| Formula | Symmetry | System | Functional | Remark | Result |
|---|---|---|---|---|---|
| O vacancy near the SiO2/Si3N4 interface | - | 5.2 Å deep in the a-SiO2 layer measured from interface 2, bonded to 2 Si | HISS | one site in one model; not converged with the cell's size; the same calculation in HSE06 missed its lab check | defect effective U parameter centered on charge state +1 -1.37 eV |
| 4H-SiC | P63mc | interstitial Si, 4H polytype, charge +3, spin 1/2, about C3v symmetry, nucleus: C with 4 Si at 1.82 to 1.90 Å, 4.1 Å from the atom with the most spin, mean of 3 alike | hybrid DFT (HSE06) | this charge is never the stable one | ¹³C Fermi contact term a 25.2 MHz; dipolar part of the ¹³C hyperfine interaction, (A∥ − A_iso)/2 2.40 MHz; N↑ − N↓ in the atom's Voronoi cell 0.024 electrons; spin-up minus spin-down s occupation in the atom's PAW sphere 0.004 electrons; Np↑ − Np↓ in the atom's PAW sphere 0.013 electrons |
| Si dangling bond bonded to two O atoms and one Si atom near the interface between SiO2 and Si(110) | - | 1.4 Å into the amorphous SiO2 from interface 1, total charge -1, reaction: Si-H + H in a bond of the channel → bare Si + H2 | HSE06 + transition-state theory with a kT/h prefactor | one path at one site in one model; the bonds that change differ from those named; this method missed its lab check | log10 of the ZPE-corrected forward rate constant in s⁻¹ at 125 °C -8.0; log10 of the ZPE-corrected forward rate constant in s⁻¹ at 400 °C 0.8 |
| one Mn atom on free-standing pristine monolayer 1T-HfS2 | - | - | r2SCAN+rVV10 | this method missed its lab check; may not be converged | adsorption energy at the most stable site, relative to the isolated atom (positive = bound) 2.32 eV; transition-state energy relative to the isolated atom, for passage through the sheet 0.71 eV; most favourable site energy per Mn atom relative to bulk Mn 1.13 eV; transition-state energy for passing through the sheet, relative to bulk Mn 4.17 eV |
| surface reaction O2(ad) → 2 O(ad) on Rh(111) with coadsorbed CH2CHCH2 (2.0 nm⁻²) | - | slab area 1.01 × 10⁻¹⁴ cm² per cell | r2SCAN+rVV10//rev-vdW-DF2 | the same calculation in rev-vdW-DF2 missed its lab check on clean surfaces' barriers; the slab's lower magnetic state isn't used | Ea from the adsorbed reactant 0.12 eV; reverse reaction barrier with respect to separately adsorbed products 2.99 eV |
| substitutional CO on the Se site in a freestanding 2H-WSe2 monolayer | - | - | dielectric-dependent range-separated hybrid r2SCAN | such values missed their lab check | E(+/0) - E_VBM 0.12 eV; E_CBM - E(+/0) 2.45 eV; vacuum-aligned ε(+1/0) -5.64 eV; E(0/-) - E_VBM 1.42 eV; E_CBM - E(0/-) 1.15 eV; vacuum-aligned ε(0/-1) -4.34 eV |
| polar orthorhombic (Pca2_1) Hf0.5Zr0.5O2, Ga on 3.12% of cation sites, Sc on 3.12% of cation sites, compensating O vacancies on 1.56% of O sites | - | σ = 0, Hf15Zr15GaScO63 SQS (one configuration), homogeneous P reversal through P4_2/nmc | r2SCAN+rVV10 | not checked against measurements | ΔEsw (switching barrier) 51.5 meV per formula unit; reaction energy of polarization switching, E_final − E_initial, without dopant rearrangement 31.4 meV per formula unit; Ps = ΔP/2 along the c axis 48.1 μC/cm2 |
| Si–H bond-breaking reaction of silicon with HCl in aqueous media (cluster model: SiH(SiH3)2–H) | - | reactants plus 3 explicit H2O, preformed etchant complex conc. 1 M, direct non-adduct route | ωB97M-V/SMD//B3LYP-D4 | this method missed its lab check | activation free energy at 25 °C (largest rise from the reactants or any earlier minimum) 106.0 kJ/mol; log10(k_Eyring/s⁻¹) per bond at 25 °C with 1 mol/L pre-associated etchant -5.8 |
| Σ21 (541)[-111] symmetric tilt grain boundary in bcc W | - | - | DFT (PBEsol) | not checked against measurements | work of separation into two free surfaces 5.11 J m⁻² |
| InGaZnO4 | No. 10 | Li incorporated on the Zn sublattice next to a vacancy on the O sublattice, Ga and Zn ordered in rows, charge +1, on the O site with 1 Zn at 1.98 Å and 3 In at 2.15 to 2.17 Å, atom: O with 1 Ga at 1.89 Å, 1 Li at 1.91 Å, 1 Zn at 1.99 Å and 1 In at 2.37 Å, 1.9 Å from the defect | PBEsol ΔSCF on r2SCAN geometries | such values missed their lab check | O 1s binding energy shift with respect to the corresponding site in the pristine bulk -0.25 eV; O 1s XPS chemical shift vs. the mean of all oxygen sites in the defect-free crystal -0.15 eV |
| surface reaction Pt(CH3)2_ads → Pt(CH3)_ads + CH3_ads over Pt(111) | - | - | RPBE//rev-vdW-DF2 | this method puts whole depositions too far uphill | energy change of the surface reaction, each species adsorbed on its own 0.06 eV |
| model SiOCH: methylated a-SiO2, 2.8 Si-CH3 nm⁻², 1.4 OH nm⁻² | - | reaction OH* + pyrrole → NC4H4* + H2O, 1.45 nm² supercell, gas pressure 10 Pa | transition-state theory on r2SCAN+rVV10 | not checked against measurements; one patch of a glass that a learned potential made; the slab may have a lower form | Arrhenius activation energy for desorption of the gaseous product at 250 °C 0.27 eV; log10 of the prefactor of desorption of the gaseous product in s⁻¹ at 250 °C 14.6; common logarithm of k_des in s⁻¹ for the volatile product at 250 °C 12.0 |
| anatase TiO2 | No. 141 | Cu incorporated on the Ti sublattice, charge -1, spin 1, about D2d symmetry, nucleus: Ti with 6 O at 1.90 to 2.01 Å, 3.01 Å from the atom with the most spin, mean of 4 alike | hybrid DFT (HSE06) | hardly checked against measurements for such a metal | ⁴⁷Ti Fermi contact term a_iso 0.79 MHz; titanium-47 axial hyperfine parameter b, defined by A∥ = a + 2b 0.18 MHz |
| bare Mo(110) | - | surface Mo atom (bonded to 10 Mo, and to Al of the adsorbate; 0.1 Å below the adsorbate-free surface's top heavy atom; one of 2 alike) beside reacted AlMe2(OiPr) (split into C4H10AlO (on Mo) and CH3 (on Mo)), coverage 0.89 per nm² | r2SCAN ΔSCF on r2SCAN+rVV10 geometries | its lab check passed, but had no case like this; other products may be lower | BE(Mo 3d5/2) relative to the Fermi edge with single-line experimental calibration 227.42 eV; molybdenum 3d5/2 core-electron binding energy shift (ΔCEBE) from the same level in the substrate -0.48 eV; initial-state contribution to the Mo 3d5/2 core-level shift relative to the substrate peak -0.43 eV; Mo 3d5/2 final-state shift vs. the substrate line -0.05 eV |
| second transition state in the aqueous cleavage of the Si-O bond of Si(OH)3-OB(OH)3⁻ (a cluster model of borosilicate glass) by HF2⁻ | - | 3 further explicit waters, etchant at 1 mol/L, associative path; at this point: Si-O breaks and 2 H transfers | B3LYP-D4/C-PCM | continuum solvation is poor at so high a charge | Si–O(leaving group) distance 1.872 angstrom; magnitude of the imaginary vibrational frequency 926 1/cm |
| Si3N4 | - | recoiling N atom, β-Si3N4 structure, off the threefold axes, bonded to 3 Si, 182-atom cell at 0 K, kicked along [-0.03 -0.1 0.13 1], 60° from pointing at a bonded neighbour, on a line that passes 0.3 Å from the Si atom 3.4 Å ahead | r2SCAN molecular dynamics | not checked against measurements; from the kinematics of one head-on collision with a free atom | lowest Xe ion impact energy that can deliver the threshold recoil for any residual damage 154 eV; minimum incident electron energy to transfer the threshold displacement energy (any surviving defect) 271 keV |
| Ca/Ti co-doped rocksalt AlN with 8.33% Ca and 8.33% Ti on the cation sites | - | cell and ions relaxed to zero stress, single Al40Ca4Ti4N48 SQS cell | DFT (LDA) | the same calculation in HSE06 missed its lab check | computed bandgap energy (counting any defect levels) 1.2 eV |
| gas-phase reaction CH3CH(CH3)OH → CH3CHCH2 + H2O | - | - | transition-state theory on CCSD(T)//PBE0-D3(BJ) with Lindemann falloff | the same calculation in ωB97M-V missed its lab check on main-group rates | common logarithm of the gas-phase rate coefficient in s⁻¹ at 300 °C, N2 pressure 100 Pa -11.6 |
| diamond cubic Si | Fd-3m | N on Si's site next to Se on Si's site, charge +1, atom: Se with 3 Si at 2.42 Å, part of the defect | r2SCAN ΔSCF | such values missed their lab check, which had only other elements; one k-point can split like atoms by about 0.3 eV; less sure, as charge may have moved towards the hole | Se 3d core-level shift with respect to Se_Si in the 0 charge state 0.40 eV; Se 3d XPS shift due to final-state effects (referenced to selenium substituting for silicon in the 0 charge state) 0.31 eV |
| gaseous WCl3 | - | name: tungsten trichloride | ωB97X-D3(BJ) | - | tungsten–chlorine distance (centre to ligand) 2.249 angstrom; angle Cl-W-Cl 120 degrees |
| Rh2Si | No. 62 | Si on the Rh site, Wyckoff site of multiplicity 4 (.m.), energetically most favorable such form identified | PBEsol + dilute-defect thermodynamics with r2SCAN vibrations | not checked against measurements | lg cd at thermal equilibrium, 400 °C, stoichiometric material, cd per lattice site -17.7; log10 of the equilibrium defect site fraction (per lattice site) at 400 °C, 0.2 at.% Rh excess -26.5; log10 of the equilibrium defect site fraction (per lattice site) at 400 °C, 0.2 at.% Si excess -3.1 |
| 4-cation-layer unsupported (110) slab of polar Pmn2_1 HfO2 | - | indices based on a 3.4 × 5.1 × 3.8 Å unit cell, bare surfaces | r2SCAN on r2SCAN+rVV10 geometries | not checked against measurements | surface energy (mean of both faces) 1.4 J m⁻²; relative energy ΔE referenced to monoclinic P21/c bulk 639.5 meV per cation; E(parent bulk) − E(monoclinic P21/c bulk) 125.0 meV per cation; absolute value of the vacuum-level discontinuity across the film 0.00 eV |
| bare Ge(100) p(2×2) surface with tilted dimers | - | I atom (in H2ISi; bonded to Si, and to Ge of the surface) of reacted SiH2I2 (split into H2ISi (on Ge) and I (on Ge)), 0.78 nm⁻² coverage | HSE06 ΔSCF on r2SCAN+rVV10 geometries | not checked against measurements; other products may be lower | chemical shift ΔEb of the iodine 3d5/2 binding energy relative to iodine bonded to silicon in SiH2I2 vapour -1.34 eV |
| the gas-phase dissociation InHMeCl⁻ → InHMe⁻ + Cl | - | - | ωB97M-V//ωB97X-D3(BJ) | not checked against measurements | ΔE_diss(0 K) 3.95 eV |